{"compound": "clean (001)-oriented C54 TiSi2 surface", "system": "surface Ti atom (bonded to 7 Si, and to F and N of the adsorbate; 0.1 Å above the adsorbate-free surface's top heavy atom) beside reacted NF3 (split into N (on Si and Ti), F (on Si) and 2 × F (on Ti)), areal coverage of 0.64 per square nanometer", "method": "RPBE ΔSCF on r2SCAN+rVV10 geometries", "remark": "its lab check passed, but had no case like this; the thin slab distorts; the surface is metastable, as it has a lower form; its calibration, in a metal, may not carry over; other products may be lower", "titanium 2p3/2 electron binding energy below the Fermi level after calibration against a single experimental peak [eV]": 454.54}